DFT results

## SiF2–NH linkage (Si–N) in the cyclic silicon nitride cluster SiF2NH(SiH2NH) cleaved by HF together with H3O⁺ in aqueous solution, microsolvated by 3 additional H2O, c(preassociated etchant) = 1 mol/L, competing associative path, not the lowest path found
r2SCAN-D4/SMD//B3LYP-D4 results
remark: this method missed its lab check; a structure keeps a stray imaginary mode; ωB97M-V's Si-N barriers are far below those from measured etch rates
Gibbs energy of activation at 25 °C taken as the largest increase from the reactants or any preceding minimum: 29.5 kJ mol⁻¹